r²SCAN gives trigonal K5CsP2 (P3m1, no. 156) an E_form of -0.3 eV atom⁻¹.

PBEsol gives tetragonal Sn2LaKO6 (P4/mmm, no. 123) (+2.4% uniaxial strain along [100]) an electron band mass of 0.20 m_e.

PET-MAD-S 1.6+D3(BJ) (machine-learned potential) predicts that orthorhombic CuC2N3 (Cmcm, no. 63) has a volume per atom of 13 Å3/atom.

MACE-MPA-0+D3(BJ) (machine-learned potential) predicts that SnSSe (Cmc21) has a volume per atom of 24 Å3/atom.